First-principles data

Crystal & System & Theory & d$_{min}$(Zn–O) [angstrom] & d$_{max}$(Zn–O) [angstrom] \\
\hline
bare w-ZnO(10$\bar{1}$0) & surface Zn atom (bonded to 4 O; 0.8 Å below the surface's top heavy atom; one of 8 alike) & r²SCAN+rVV10 & 1.91 & 2.05 \\